Simulation summary

- orthorhombic ZrTa₁₄Nb (space group Cmmm, no. 65): r2SCAN dip position in the reflection spectrum 540 nm, dip reflectance 35 %